Simulation summary

PBEsol predicts that LiInOTe [Pmm2] has a shear sound speed (polycrystalline) of 1.387 km/s and a ΘD (elastic) of 168.0 K.